Simulation summary

When BaZnSi [P63/mmc] is calculated with DFT-r2SCAN, the ρλ figure of merit for c-axis transport is 114.8 10⁻¹⁶ Ω m². When SrCdIn$_{2}$Sn [I4mm] is calculated with DFT-PBEsol, the ρλ figure of merit for c-axis transport is 49.61 10⁻¹⁶ Ω m². We ran DFT-PBEsol on CaRu$_{2}$Ge$_{2}$ [I4/mmm] and found that its ρλ figure of merit for c-axis transport is 39.37 10⁻¹⁶ Ω m². We ran DFT-PBEsol on ordered AgNiAs$_{0.5}$P$_{0.5}$ [P4mm] (at the lattice parameters of Rh$_{2}$Ni$_{2}$AsP) and found that its ρλ figure of merit for c-axis transport is 9.459 10⁻¹⁶ Ω m². We ran DFT-PBEsol on Nb$_{2}$TiNi [P4mm] and found that its ρλ figure of merit for c-axis transport is 18.17 10⁻¹⁶ Ω m². We ran DFT-r2SCAN on Zn$_{4}$AuCu [P4/mmm] (at the lattice parameters of Pd$_{4}$AuCu) and found that its ρλ figure of merit for c-axis transport is 10.04 10⁻¹⁶ Ω m². When Ti$_{2}$PtN [R-3m] (at the lattice parameters of Ti$_{2}$RhN) is calculated with DFT-PBEsol, the ρλ figure of merit for c-axis transport is 40.48 10⁻¹⁶ Ω m². We ran DFT-r2SCAN on MoPt2 [I4/mmm] and found that its ρλ figure of merit for c-axis transport is 31.54 10⁻¹⁶ Ω m². When CaZrSb [P4/nmm] is calculated with DFT-r2SCAN, the ρλ figure of merit for c-axis transport is 902.5 10⁻¹⁶ Ω m². We ran DFT-r2SCAN on La2InSi [P4/mmm] (on the lattice of La2InGa) and found that its ρλ figure of merit for c-axis transport is 19.72 10⁻¹⁶ Ω m². When Ta$_{3}$W$_{2}$Mo [P4/mmm] is calculated with DFT-r2SCAN, the ρλ figure of merit for c-axis transport is 7.350 10⁻¹⁶ Ω m². We ran DFT-r2SCAN on TiVN [P4/nmm] and found that its ρλ figure of merit for c-axis transport is 16.96 10⁻¹⁶ Ω m². We ran DFT-r2SCAN on HfCuZn4 [P6/mmm] and found that its ρλ figure of merit for c-axis transport is 7.732 10⁻¹⁶ Ω m². We ran DFT-PBEsol on Au$_{4}$BP [P4/mmm] and found that its ρλ figure of merit for c-axis transport is 8.755 10⁻¹⁶ Ω m². We ran DFT-r2SCAN on Ru$_{3}$ZnSi$_{2}$ [P4/mmm] and found that its ρλ figure of merit for c-axis transport is 14.61 10⁻¹⁶ Ω m². We ran DFT-r2SCAN on Ta2V2GeSi [P4mm] and found that its ρλ figure of merit for c-axis transport is 13.78 10⁻¹⁶ Ω m².